First-principles data

r2SCAN+rVV10 gives trigonal Ba₆N₃ClF₂ [P3̄m1] a field gradient Vzz (Cl) of 1.52 ×10²¹ V/m², a field gradient's asymmetry (Cl) of 0.00, a quadrupole coupling size (Cl) of 3.00 MHz, a highest NQR line (Cl) of 1.50 MHz, a field gradient Vzz (F) of -0.49 ×10²¹ V/m² and a field gradient's asymmetry (F) of 0.00. DFT-r2SCAN predicts that La2PdAl7 [P-4m2] has a states at the Fermi level of 0.32 per eV per atom. r2SCAN+rVV10 gives triclinic C₁₀H₁₅N₅O₂ [P1̄] an electrons per atom (filled shells, C 2p) of 2.7, a band centre from the valence band top (filled shells, C 2p) of -5.24 eV, an electrons per atom (filled shells, H 1s) of 0.7, a band centre from the valence band top (filled shells, H 1s) of -5.37 eV, an electrons per atom (filled shells, O 2p) of 4.5 and a band centre from the valence band top (filled shells, O 2p) of -3.99 eV. r2SCAN+rVV10 predicts that monoclinic nickel manganese telluride NiMn₂Te₃ [P2₁/m] has a mean Bader charge (Ni) of -0.09 e, a mean Bader charge (Mn) of 0.83 e and a mean Bader charge (Te) of -0.53 e.